Calculated properties

We ran r2SCAN+U on BaNiO2 (Fdd2) and found that its maximum altermagnetic spin splitting is 0.30 eV, its average AM spin splitting is 0.061 eV and its altermagnetic (AM) stabilisation energy ΔE = min(E_non-AM) − min(EAM) is 2.4 meV per magnetic atom.
When iron dichloride (Pnnm) is calculated with r2SCAN+U, the maximum altermagnetic spin splitting is 0.37 eV, the average AM spin splitting is 0.060 eV and the altermagnetic (AM) stabilisation energy ΔE = min(E_non-AM) − min(EAM) is 12.7 meV per magnetic atom.
When SnMnCl4 (Fdd2) is calculated with r2SCAN+U+rVV10, the maximum altermagnetic spin splitting is 0.14 eV, the average AM spin splitting is 0.032 eV and the altermagnetic (AM) stabilisation energy ΔE = min(E_non-AM) − min(EAM) is 2.9 meV per magnetic atom.
We ran r²SCAN on CrFeS3 (R3c) and found that its maximum altermagnetic spin splitting is 0.24 eV, its average AM spin splitting is 0.041 eV and its altermagnetic (AM) stabilisation energy ΔE = min(E_non-AM) − min(EAM) is 62.7 meV per magnetic atom.